At the r2SCAN+rVV10 level, a Pca2_1 HfO2 (100) slab in vacuum (8 cation layers) (bare slab, polar direction along c) (remark: not checked against measurements; the k-mesh can miss a band edge) shows an energy from the valence band maximum to the vacuum level (average of both surfaces) of 7.67 eV, an electron affinity E_vac − EC (avg. of both sides) of 3.38 eV and a calculated electronic band gap (counting any surface states) of 4.3 eV.
At the one-shot HSE06 on r2SCAN+rVV10 orbitals and geometries level, a Pca2_1 Hf0.5Zr0.5O2 (010) slab in vacuum (8 cation layers) (polar axis c, Hf and Zr in alternate planes, in-plane lattice relaxed, with areas as cut, bare) (remark: not checked against measurements; the k-mesh can miss a band edge) shows an energy from the valence band maximum to the vacuum level (average of both surfaces) of 8.18 eV, an electron affinity E_vac − EC (avg. of both sides) of 2.84 eV and a calculated electronic band gap (counting any surface states) of 5.3 eV.
According to one-shot HSE06 on r2SCAN+rVV10 orbitals and geometries, an unsupported (-101) nanosheet comprising 7 cationic layers of m-ZrO2 (P21/c) (nothing adsorbed on either face) (remark: this method missed its lab check; the k-mesh can miss a band edge) has an ionisation potential from the bulk valence band maximum averaged over the two faces of 7.42 eV.
According to HSE06 on r2SCAN+rVV10 geometries, an unsupported 6-cation-layer slab model of the brookite TiO2 (100) surface (both surfaces with 1 × (2 F in place of one O) per 28 Å² cell each, indexed to a 9.2 Å × 5.4 Å × 5.1 Å cell) (remark: this method missed its lab check; the k-mesh can miss a band edge) has an ionisation potential from the bulk valence band maximum averaged over the two faces of 9.53 eV.